Computed values

When tetragonal Cu2VGe (I4/mmm) (-2% uniaxial strain along [110]) is calculated with DFT (PBEsol), the calculated band gap is 0.00 eV.

We ran PET-OMAD-S (machine-learned potential) on tetragonal BiCu3 (I4/mmm) and found that its energy relative to the P63/mmc structure is 100.6 meV/atom.

When B1 TaC (+1.6% biaxial strain in the (001) plane, other dimensions held) is calculated with DFT (r2SCAN), the mean distance to the nearest neighbour is 2.234 Å, the shortest distance from C to its first shell of neighbours is 2.234 Å and the longest distance from C to its first shell of neighbours is 2.270 Å.

We ran SevenNet-l3i5 (machine-learned potential) on cubic TiMg6S8 (Fm-3m) and found that its volume is 18.8 Å³/atom.